Simulation summary

Within r²SCAN+rVV10, an F atom (in F4HMoO; bonded to Mo; accepting an H bond from O; one of 4 alike) of the adsorbed product of the step O-MoF5* + H2O → O-MoF4(OH)* + HF (earlier: MoF6 binds at O-H and loses F as HF) on a-InGaZnO4 functionalized with OH at 6.9 groups/nm² (adsorbed at a surface density of 0.86 × 10¹⁴ per cm²) (remark: one small patch, and a learned potential made the glass; the surface is metastable, as it has a lower form; the product may have lower forms) is found to have a d(F–Mo) of 1.90 Å, a H···A contact length of the accepted hydrogen bond (D = O) of 1.85 Å and a height above the topmost non-hydrogen atom of the adsorbate-free surface of 0.5 Å.

O3 on chd-precovered Ru(0001) (1.9 chd/nm²) (1.59 nm² cell, chd: 1,3-cyclohexadiene) was studied in optB88-vdW//rev-vdW-DF2 (remark: the same calculation in rev-vdW-DF2 missed its lab check on clean surfaces; includes a transfer of charge that depends on the cell, and is probably overstated; an adsorbed state may be short-lived; only a state on top of the layer, and a chemisorbed one may have been missed; it may split as it lands), where its chemisorption or physisorption energy (negative if bound) equals -1.32 eV.

an isolated O atom on the clean (10-10) surface of wurtzite-phase ZnO was studied in transition-state theory on HSE06//r²SCAN+rVV10 with r²SCAN+rVV10's prefactor (remark: the same calculation in r2SCAN+rVV10 missed its lab check on barriers; assumes that the spin changes freely along the path), where its single-path hopping rate in the second most favorable direction at 25 °C equals 1.4e-05 s⁻¹, its single-path hopping rate in the second most favorable direction at 100 °C equals 0.072 s⁻¹, its single-path hopping rate in the second most favorable direction at 250 °C equals 1300 s⁻¹ and its single-path hopping rate in the second most favorable direction at 400 °C equals 290000 s⁻¹.

Within DD-PBE0 on HSE06 geometries, La on Al's site next to a vacancy of O in alpha-Al2O3 (R-3c) (charge +1, spin 1/2, about C1 symmetry, nucleus: O with 4 Al at 1.87 to 1.98 Å, 3.3 Å from the atom with the most spin) is found to have an isotropic hyperfine parameter a for ¹⁷O of -39.5 MHz, a ¹⁷O anisotropic hfi parameter (A∥ − a)/2 of -6.39 MHz, a nuclear quadrupole coupling constant of ¹⁷O of 2.13 MHz and a Voronoi atomic spin population ρ of 0.058 electrons.

O on C's site next to Sc on Si's site in 4H-SiC (P63mc) (on the hexagonal site of C and the quasi-cubic site of Si, net spin 1 μB at charge 0 and 0 μB at charge -1) was studied in DD-r²SCAN (remark: such values missed their lab check), where its vertical emission energy for radiative electron capture at charge state 0 equals 0.13 eV, its vertical optical transition energy for electron ionization at q = -1 equals 1.35 eV, its vertical emission energy for radiative hole capture at charge state -1 equals 2.15 eV and its vertical optical transition energy for hole ionization at q = 0 equals 3.37 eV.

Zn2SnO4 (P4122) doped with 3.1×10^21 cm^-3 Ce on Zn sites (12.5% substitution) (periodically repeated neutral dopants, site with 4 O neighbors, r2SCAN lattice constants of the pristine host, no SOC) was studied in LAK on r²SCAN geometries (remark: the same calculation in HSE06 missed its lab check; the mass is rough, as the band is strongly mixed), where its electron Drude effective mass equals 0.608 m_0 and its intraband plasma frequency equals 2.65 eV.

Within DFT-r2SCAN, a Zn atom (bonded to 4 O; 3.48 Å from the defect) at an O vacancy holding one H (charge +1; as H on metal; the missing O was bonded to 1 In, 1 Ga and 2 Zn; nearest metals Zn at 1.8 Å, Zn at 1.9 Å, In at 2.2 Å, Ga at 2.3 Å and Zn at 3.4 Å) in amorphous In-Ga-Zn oxide (In:Ga:Zn = 2:1:3) (remark: not checked against measurements; a learned potential made the glass; without the cell's charged background, about 0.2 eV higher per unit of positive charge; with the core hole its sign may differ) is found to have an initial-state zinc 1s core-electron binding energy minus its mean value in the film without defects of -0.30 eV and a defect-induced initial-state shift in the Zn 1s binding energy of the same atom of 0.08 eV.

Within LC-ωPBE-D3(BJ)/SMD//B3LYP-D4, cleavage of the Si–O bond in Si(CH3)(OH)2-OSiH3, a molecular model of low-k organosilicate glass, by the F⁻ ion in water (with 6 extra explicit water molecules and 1 M etchant, via an associative route) (remark: this method missed its lab check) is found to have a Gibbs free energy of the reactant complex relative to the separated reactants at 25 °C of 3.5 kJ mol⁻¹, a relative Gibbs energy of TS1 (Si-F formation, 25 °C, separated reactants taken as zero) of 41.6 kJ mol⁻¹, a ΔG(separated reactants → intermediate adduct) at 25 °C of 41.8 kJ mol⁻¹, a free energy of the second transition state (Si–O bond breaking) relative to the isolated reactants at 25 °C of 65.8 kJ mol⁻¹ and a Gibbs free energy change from the separated reactants to the product complex at 25 °C of 27.6 kJ mol⁻¹.

Within harmonic transition-state theory on r²SCAN+rVV10//rev-vdW-DF2, MoO2F2(ads) → MoOF2(ads) + O(ads) on Mo(110) at a NH precoverage of 10.7 nm⁻² (supercell area of 1.12 nm²) (remark: the same calculation in rev-vdW-DF2 missed its lab check on clean surfaces' barriers; the barrier may be too high, as the path starts above the reactants' lowest state; the saddle has no imaginary mode on a rigid slab; the layer rearranges into a higher form than its reference, and a lower one may exist; the saddle is mainly another motion than the bond's breaking; may be too fast, as any rise to the separated fragments isn't counted) is found to have a base-10 logarithm of the reaction probability per incident gas molecule at 300 °C, if not blocked by the layer of 0.0.

Within HSE06 on r²SCAN geometries, an In atom (bonded to 6 O; 3.50 Å from the defect) at interstitial H (charge -1; as H on metal; nearest metals In at 1.7 Å, Ga at 2.6 Å, In at 2.7 Å, Ga at 2.8 Å and Zn at 2.8 Å) in amorphous mixed oxide of indium, gallium and zinc in the atomic proportions 1:4:1 (remark: such values missed their lab check, which had only other elements; a learned potential made the glass; usually not the lowest form at this charge) is found to have a ¹¹⁵In quadrupolar coupling constant C_Q of -186 MHz.

An In atom (with a share of the trapped electrons; neighbours O at 2.14, 2.20, 2.31 and 2.34 Å; nearest metal Zn at 2.75 Å; 1.69 Å from the defect) at an O vacancy with one H 4.3 Å away (charge -1; as H on metal; the missing O was bonded to 2 In and 2 Zn; the metals nearest to the vacant site are In at 1.7 Å, Zn at 1.9 Å, Zn at 2.0 Å, Zn at 2.6 Å and Zn at 3.3 Å) in amorphous mixed oxide of indium, gallium and zinc in the atomic proportions 1:1:2 was studied in HSE06 on r²SCAN geometries (remark: such values missed their lab check, which had only other elements; a learned potential made the glass; it may ionize in a larger cell; metals trap two of the electrons, and in HSE06 such forms are almost never as stable as charge +1; includes a lasting rearrangement of the glass; the sign means little, as η is near 1), where its ¹¹⁵In quadrupolar coupling constant C_Q equals -164 MHz and its asymmetry parameter η of the electric field gradient tensor equals 0.94.

Within rev-vdW-DF2, the elementary step Rh(CO)2* → Rh(CO)* + CO* over the Al/Rh termination of RhAl(110) after deposition of 11.9 Al atoms per nm² (supercell area of 1.01 nm²) (remark: this method missed its lab check on clean surfaces' barriers; the barrier may be too high, as the path starts above the reactants' lowest state) is found to have an ETS − EIS, with the adsorbed reactant as initial state of 0.61 eV and a change in apparent activation energy relative to the clean surface, both measured from the gas phase of -0.25 eV.

Within DFT-r2SCAN, diffusion of interstitial Cr in N2TaTi (I41/amd, tetragonal) (ordered phase of the alloy) is found to have a Q_Bader(Cr), lowest-energy state of 0.47 e, a magnetic moment of Cr in the lowest-energy state of 0 Bohr magnetons, a ΔV_rel (ground state) of 18.1 Å3, a d_min(Cr-N) in the lowest-energy configuration of 1.91 Å, a d_min(Cr-Ti) in the lowest-energy configuration of 2.07 Å and a d_min(Cr-Ta) in the lowest-energy configuration of 2.46 Å.

the fourth transition state in the aqueous cleavage of the Si-O bond of SiF-O at a corner of the prism Si6O9, on the edge between its two triangles, whose other corners bear H (a cluster model of SiO2) by HF2⁻ (3 further explicit waters, etchant at 1 mol/L, associative path; at this point: Si-O breaks) was studied in ωB97M-V/SMD//B3LYP-D4, where its Si-O Wiberg bond order (bond to the leaving group) equals 0.04, its IAO-derived charge of the silicon center equals 1.99 e and its leaving-oxygen IAO charge equals -0.91 e.

an N dangling bond (backed by two Si) with O in place of the N near the interface of nitrided SiO2 on Si(110) (distance from interface 2 into the Si: 0.2 Å) was studied in HISS (remark: one site in one model; the defect moves or rebonds away from this site; not checked against measurements), where its passivation reaction energy (negative = exothermic) with O2 and N2 molecules as reservoirs, EF at mid-gap of Si equals -3.73 eV.

A C interstitial defect in β-N4Si3 (P63/m, hexagonal) (q = -2) was studied in DFT-HSE06, where its distance between C and its nearest N neighbour equals 1.49 Å, its spring constant for stretching between carbon and the closest nitrogen atom equals 19.5 eV/Å², its d_C–Si (2 nearest Si) equals 1.80 Å, its stretching force constant between carbon and each of its 2 nearest silicon atoms equals 18.0 eV/Å², its 3rd shortest C–Si interatomic distance equals 1.83 Å and its k_stretch(C–Si) for the 3rd nearest Si equals 15.1 eV/Å².